Calculated properties

## gamma′-Fe4C (Pm-3m), -1.5% uniaxial strain along [111]
SevenNet-l3i5 (machine-learned potential) results
energy relative to the unstrained structure: 1.035 meV per atom
uniaxial stress σ (positive in tension): -2.035 GPa

## Hg7S4Se3 (R3m)
Stillinger-Weber (force field) results
average volume per atom: 26.3 Å³ per atom

## Ge3Si3N8 (Imm2)
DFT (r2SCAN) results
average volume per atom: 9.1 Å³ per atom

## Ti3Ni4 (R-3)
DFT (r2SCAN) results
theoretical band-gap energy: 0.00 eV